Within DFT-PBEsol, germanium telluride (R3m, No. 160) (polar rhombohedral structure, in compression along [2-1-10], other stresses relaxed) (remark: not checked against measurements; in r2SCAN an instability sets in before the peak) is found to have a first-peak true compressive stress of the perfect crystal of 11.8 GPa and a nominal compressive strain at the stress maximum of 15 %.